Simulation summary

crystal	case	theory	remark	result
t-HfO2 (001) slab in vacuum (P42/nmc, 6 cation layers)	orientation given for a 3.6 × 3.6 × 5.2 Å bulk cell, excess oxygen bound as peroxide, 1 O per 25 Å² cell on each surface	r²SCAN+rVV10	not checked against measurements; it may have no barrier to the lower form; only metastable	⟨q_Bader⟩ of cations in cation layer 1 (numbered from the higher-E_vac side) 2.61 e; ⟨q_Bader⟩ of cations in cation layer 2 (numbered from the higher-E_vac side) 2.66 e; ⟨q_Bader⟩ of cations in cation layer 3 (numbered from the higher-E_vac side) 2.67 e; ⟨q_Bader⟩ of cations in cation layer 4 (numbered from the higher-E_vac side) 2.67 e; ⟨q_Bader⟩ of cations in cation layer 5 (numbered from the higher-E_vac side) 2.66 e; ⟨q_Bader⟩ of cations in cation layer 6 (numbered from the higher-E_vac side) 2.61 e
m-ZrO2 (010) slab in vacuum (P21/c, 6 cation layers)	1x2 slab supercell without adsorbates	r²SCAN+rVV10	not checked against measurements	mean Bader charge of the cations in cation layer 1, counted inward from the surface and averaged over the two faces 2.62 e; mean Bader charge of the cations in cation layer 2, counted inward from the surface and averaged over the two faces 2.66 e; mean Bader charge of the cations in cation layer 3, counted inward from the surface and averaged over the two faces 2.67 e
polar o-phase (Pca21) Hf0.5Zr0.5O2 (111) film with 6 layers of metal ions and vacuum on both sides	polar c axis, layer-by-layer Hf/Zr ordering, no adsorbates	r²SCAN+rVV10	not checked against measurements	average Bader charge on the cations of cation plane 1, counting from the surface with positive polarization charge 2.64 e; average Bader charge on the cations of cation plane 2, counting from the surface with positive polarization charge 2.67 e; average Bader charge on the cations of cation plane 3, counting from the surface with positive polarization charge 2.67 e; average Bader charge on the cations of cation plane 4, counting from the surface with positive polarization charge 2.67 e; average Bader charge on the cations of cation plane 5, counting from the surface with positive polarization charge 2.68 e; average Bader charge on the cations of cation plane 6, counting from the surface with positive polarization charge 2.64 e